polar orthorhombic (Pca21) Hf0.5Zr0.5O2 with Al on 6.25% of the cation sites and compensating vacancies on 1.56% of the O sites, clamped to the polar phase's (111) plane at 0% biaxial strain, in its own lowest orientation, one quasi-random Hf15Zr15Al2O63 cell by DFT (PBEsol) (remark: not checked against measurements) => energy relative to the polar orthorhombic Pca2_1 film 0.0 meV per formula unit
gas-phase ion-pair formation e⁻ + HfH(NMe2) → Hf(NMe2)⁺ + H⁻ + e⁻ by B2GP-PLYP-D3(BJ)//ωB97X-D3(BJ) (remark: not checked against measurements; the spin-orbit correction may lower a closed shell slightly too much) => Eth (thermochemical, 0 K) 8.14 eV
amorphous oxide of In and Zn in the atomic ratio 1:3, O atom (neighbours Zn at 1.88 Å (which has 3 O), In at 2.13 Å (5 O), In at 2.26 Å (6 O), In at 2.41 Å (5 O); 2.52 Å from the defect) at an O vacancy (charge +1; the missing O was bonded to 2 In and 2 Zn; nearest metals Zn at 1.8 Å, In at 2.1 Å, Zn at 2.2 Å, In at 2.9 Å and Zn at 3.0 Å) by r2SCAN meta-GGA (remark: not checked against measurements; a learned potential made the glass; it may ionize in a larger cell; this form is never the stable one in HSE06) => contact hyperfine parameter for O-17 -49.7 MHz, principal ¹⁷O HFCC (smallest in magnitude) -40.1 MHz, principal ¹⁷O hyperfine coupling constant of intermediate magnitude -40.6 MHz, principal ¹⁷O hyperfine coupling constant of largest magnitude -68.3 MHz
a-SiO₂ slab with 4.1 surface OH per nm², reaction [C2H3O2]* + HfCp2Cl2 → Cl* + [C2H3O2]Hf(C5H5)2Cl (HfCp2Cl2 = dichlorobis(cyclopentadienyl)hafnium) at a full inhibitor layer of acetic acid (bound by AcOH + OH* → C2H3O2* + H2O; 3.4 per nm²), 10 Pa gas pressure, 1.45 nm² cell by transition-state theory on ωB97M-V//r2SCAN+rVV10 (remark: not checked against measurements; a spectator ligand has slipped on or left its metal; from a constrained structure, not a true saddle; one patch of a glass that a learned potential made; the slab has a lower form; with estimated vibrations) => Arrhenius activation energy of the reaction from the adsorbed state at 250 °C 2.28 eV, log10 of the rate constant from the adsorbed state in s⁻¹ at 250 °C -11.4, log10 of the rate constant of the reverse reaction in s⁻¹ at 250 °C 2.5, log10 γ (γ = reaction probability per collision) at 250 °C -20.0
the aqueous cleavage of the Ge-Si bond of GeH-Si at a corner of a ten-atom cage cut from silicon and capped with H, as on a (111) face, with Si elsewhere (a cluster model of SiGe) by HF2⁻, 3 further explicit waters, etchant at 1 mol/L, direct path with no adduct by LC-ωPBE-D3(BJ)/SMD//B3LYP-D4 (remark: this method missed its lab check) => Gibbs free energy of the reactant complex relative to the separated reactants at 25 °C 28.6 kJ mol⁻¹, ΔGTS vs. isolated reactants (Ge–F formation + Ge–Si scission + H transfer, T = 25 °C) 188.9 kJ mol⁻¹, relative Gibbs energy of the post-reaction complex (25 °C, separated reactants as zero) 57.4 kJ mol⁻¹
alpha-alumina, substitutional B on the O site (B_O) by r2SCAN with HSE06 band edges (remark: a charge may not be stable; the host's gap may be too narrow) => transition level ε(2+/+) measured from the VBM 4.44 eV, transition level ε(2+/+) measured down from the CBM 3.67 eV, transition level ε(+/0) measured from the VBM 4.61 eV, transition level ε(+/0) measured down from the CBM 3.50 eV
4H-silicon carbide, interstitial H neighboring substitutional Be on the Si site (Hᵢ–Be_Si), at the k site of the Si sublattice, magnetization 1 μB (charge state 0) and 0 μB (charge state -1), metastable geometry in charge state -1 by HSE06 + one-dimensional multiphonon theory (remark: from an extrapolated curve; near or past the s-wave limit, so it only shows fast capture; such values missed their lab check badly, and real capture can be far faster) => hole capture cross section by direct multiphonon emission at 300 K for the defect in charge state -1 2.1e-12 cm², hole capture cross section by direct multiphonon emission at 150 K for the defect in charge state -1 4.2e-12 cm², hole capture cross section by direct multiphonon emission at 450 K for the defect in charge state -1 1.3e-12 cm², hole capture coefficient Cp at 300 K by direct multiphonon capture, initial charge state -1 1.9e-05 cm³/s, Ea(σp) near 300 K, q = -1 before capture -0.03 eV
wurtzite AlN with P replacing N at the 180° domain wall on (213̄0), array of kinks spaced 2.5 cells apart on an IDB*, wall moves as the kinks move, defect of charge 0, wall area 82 Å²/defect by r2SCAN+rVV10 => minimum P bond length at the lowest-energy domain-wall site 2.18 angstrom, Bader charge of P at its most stable site at the domain wall -2.37 e, shortest P bond length in the preferred domain 2.18 angstrom, Bader charge of P in its preferred domain -2.37 e
gas-phase reaction Ti(MeCp)Et3 → Ti(MeCp)HEt2 + C2H4 by ωB97M-V//PBE0-D3(BJ) (remark: not checked against measurements) => single-step barrier height in enthalpy at 298 K 127.7 kJ mol⁻¹, one-step activation free energy at 298 K and 1 bar 132 kJ mol⁻¹, one-step activation free energy at 500 K and 1 bar 135 kJ mol⁻¹, one-step activation free energy at 700 K and 1 bar 137 kJ mol⁻¹
gas-phase electron-impact dissociative ionization SnHF₂ + e⁻ → H⁺ + SnF₂ + 2e⁻ by PBE0-D3(BJ)//ωB97X-D3(BJ) (remark: not checked against measurements) => Eth (thermochemical, 0 K) 14.46 eV
initially bare Pd(111), after adsorbing 15.3 H per nm², 0.79 nm² cell by r2SCAN+rVV10 (remark: its electronic state is in doubt; r2SCAN+rVV10's magnetism here may be an artefact; this method missed its lab check on level shifts) => electronic work function 5.45 eV, ΔΦ relative to the unmodified surface 0.19 eV
Si-C cleavage by HF₂⁻(aq) in Si(OH)₃-CH(SiH₃)₂ (cluster model for SiC or SiCO), 3 added explicit waters, c(etchant) = 1 mol/L, along the associative path by ωB97M-V/SMD//B3LYP-D4 (remark: this method missed its lab check) => contribution of the gas-phase electronic energy to Δ‡G at T = 25 °C -57.7 kJ mol⁻¹, solvation part of ΔG_act (continuum model, T = 25 °C) 108.9 kJ mol⁻¹, ZPE part of the Gibbs barrier (25 °C) 10.5 kJ mol⁻¹, thermal enthalpy part of the Gibbs energy barrier at 25 °C -2.2 kJ mol⁻¹, entropy term (-TΔS) of the free energy barrier at 25 °C 58.5 kJ mol⁻¹
aqueous conversion of [MoOF3(H2O)2] (distorted octahedral, doublet) to [MoOF3(H2O)] (square pyramidal, doublet), balanced with H2O(l) by ωB97M-V/SMD//B3LYP-D4 with no outer waters (remark: not checked against measurements) => standard Gibbs energy difference (products − reactants) at 25 °C 12.1 kJ mol⁻¹
free-standing wz-GaN(101̄0) (bulk space group P6_3mc, thickness of 4 cation layers), clean surface by r2SCAN+rVV10 (remark: not checked against measurements) => cation Bader charge averaged over cation layer 1 on both sides (layer 1 = outermost) 1.57 e, cation Bader charge averaged over cation layer 2 on both sides (layer 1 = outermost) 1.61 e
gas-phase dissociative ionization e⁻ + SeMe(CF3) → Se(CF3) + CH3⁺ + 2 e⁻ by ωB97M-V//ωB97X-D3(BJ) (remark: not checked against measurements) => Eth (thermochemical, 0 K) 12.54 eV
non-polar orthorhombic (Pbcn) HfO2 with Ti on 9.38% of the cation sites, stress-free, one quasi-random Hf29Ti3O64 cell by r2SCAN meta-GGA (remark: not checked against measurements) => smallest of the three pseudocubic lattice parameters 4.875 angstrom, intermediate pseudocubic lattice parameter 5.188 angstrom, maximum pseudocubic lattice parameter 5.715 angstrom
NiCp(NO) adsorbed on Al/Ni-terminated NiAl(110) by rev-vdW-DF2 => shortest bond between an Ni atom of the adsorbate and an Ni atom of the surface 2.44 angstrom, nearest surface Al distance from adsorbate Ni 2.52 angstrom, nearest surface Ni distance from adsorbate N 1.88 angstrom, nearest surface Al distance from adsorbate N 1.89 angstrom, nearest surface Al distance from adsorbate O 1.84 angstrom, max. Ni-C bond length (adsorbate) 2.17 angstrom
amorphous SiO2 with one OH group to six Si (modelled as Si36O75H6), reaction Si-OH + H2 → Si-H + H2O of one molecule with one Si-OH bond, at one 1.61 Å bond picked as typical, with the attacked Si bonded to 4 O, and the leaving O to 1 H and 1 Si at an angle of 127° to the bond by r2SCAN+rVV10 (remark: barely checked against measurements; the glass is a bond-switching model; probably about 0.2 eV too low, to judge by coupled cluster on molecules) => transition-state energy relative to the gas-phase molecule and pristine glass 2.40 eV, ΔE‡ relative to the molecule's lowest minimum beside the bond 2.52 eV
W(110) with adsorbed CH₃CHCH₂ by rev-vdW-DF2 (remark: this method missed its lab check) => adsorbate binding energy (negative = attractive) -1.83 eV, formation energy relative to CH₄(g) and H₂(g) 1.00 eV
Σ3 (221̄)/(001) ATGB with a [11̄0] tilt axis in bcc-Mo by DFT (PBEsol) (remark: not checked against measurements) => work of separation 5.63 J/m²
Ge(111):H, reaction SiH3(g) + H* → SiH4(g) (abstraction by a radical) at a surface Ge atom, surface cell area 1.25 nm² by r2SCAN+rVV10 (remark: not checked against measurements; its electronic state is in doubt) => ΔE_rxn from the separated reactants to the adsorbed products, prior to desorption -0.98 eV, desorption energy of the gaseous product 0.15 eV
H-elimination step cyclo[C(CH₃)(NCH₃)N(CH₃)SiH]* → cyclo[C(CH₃)(NCH₃)N(CH₃)Si]* + H* on an Ir(111) slab by optB88-vdW//rev-vdW-DF2 (remark: the same calculation in rev-vdW-DF2 missed its lab check; a bond is so stretched that an adsorbate may be little more than its pieces) => energy barrier for the surface reaction from the adsorbed initial state 0.51 eV
O vacancy next to 2 substitutional N on 2 neighboring O sites, near the interface of amorphous Al₂O₃ on amorphous InGaZnO₄, 5.1 angstroms inside the Al₂O₃ (amorphous) from interface 1 by r2SCAN meta-GGA (remark: one site in one model; the glass itself may hold the carrier; the defect moves or rebonds away from this site; includes a wider rearrangement of the stack; the same calculation in HSE06 missed its lab check) => +2/0 CTL referenced to the VBM of amorphous InGaZnO₄ 1.25 eV
gas-phase dissociative electron attachment e⁻ + tBuBr → CH3CBr(CH2)CH3⁻ (as loosely held pieces) + H, parent molecule: tert-butyl bromide by B2GP-PLYP-D3(BJ)//ωB97X-D3(BJ) (remark: not checked against measurements) => Eth (thermochemical, 0 K) 0.87 eV